Calculated properties

1. CuSc2Mg2 (I4/mmm), ε = -1.5% along [100], all other strain components zero: hybrid DFT (HSE06) electronic density of states near the Fermi level (within about 0.2 eV) 0.412 states/eV per atom
2. VAuS2 (R-3m): TASK electronic density of states near the Fermi level (within about 0.2 eV) 0.413 states/eV per atom, mean carrier speed at the Fermi energy 3.949 10⁵ m/s
3. Ga4Zn2YCa (Amm2): AM05 electronic density of states near the Fermi level (within about 0.2 eV) 0.360 states/eV per atom
4. ZnRh2Sr (R-3m): DFT-PBEsol electronic density of states near the Fermi level (within about 0.2 eV) 0.759 states/eV per atom, mean carrier speed at the Fermi energy 2.239 10⁵ m/s, G_Hill 32.32 GPa, Young's modulus (Voigt–Reuss–Hill average) 85.56 GPa, elastic stiffness constant C11 217.3 GPa, elastic stiffness constant C12 88.34 GPa
5. Ga3NPSb (P3m1), P = 8 GPa: DFT-PBEsol (remark: doubtful) electronic density of states near the Fermi level (within about 0.2 eV) 0.206 states/eV per atom
6. Lu2Pd2PBiO2 (P4mm), using the La2Pd2PBiO2 cell parameters: mBEEF electronic density of states near the Fermi level (within about 0.2 eV) 0.589 states/eV per atom
7. TiNbGe2 (P2/m), using the HfTiGe2 cell parameters: DFT (r2SCAN) electronic density of states near the Fermi level (within about 0.2 eV) 0.525 states/eV per atom, mean carrier speed at the Fermi energy 4.530 10⁵ m/s, isotropically averaged Drude plasma energy 4.590 eV, orientation-averaged ρλ product 13.09 10⁻¹⁶ Ω m²
8. Fe2SiGe (P4/mmm): vdW-DF3-opt1 electronic density of states near the Fermi level (within about 0.2 eV) 0.329 states/eV per atom, mean carrier speed at the Fermi energy 2.345 10⁵ m/s, G_Hill 84.67 GPa, Young's modulus (Voigt–Reuss–Hill average) 226.2 GPa, elastic stiffness constant C11 336.2 GPa, elastic stiffness constant C12 217.9 GPa
9. NaSrBa2 (F-43m): rev-vdW-DF2 electronic density of states near the Fermi level (within about 0.2 eV) 1.494 states/eV per atom
10. Nb2CuCS2 (P3m1), at 10 GPa: DFT (r2SCAN) electronic density of states near the Fermi level (within about 0.2 eV) 0.245 states/eV per atom
11. AuSrSi (I-4m2): DFT (r2SCAN) electronic density of states near the Fermi level (within about 0.2 eV) 0.542 states/eV per atom, isotropically averaged Drude plasma energy 2.995 eV, unscreened plasma energy in the basal plane 2.827 eV, intraband plasma energy for polarisation parallel to the c axis 3.304 eV, orientation-averaged ρλ product 24.19 10⁻¹⁶ Ω m², (ρλ)_ab 23.82 10⁻¹⁶ Ω m²
12. ScTi2N2 (Immm): optB86b-vdW electronic density of states near the Fermi level (within about 0.2 eV) 0.554 states/eV per atom